First-principles data

Formula  Symmetry  System  Theory  E_vac − E_VBM [eV]
AlInN2  R3m  (11-20) surface, 6.6 Å film  HSE06@PBE  6.10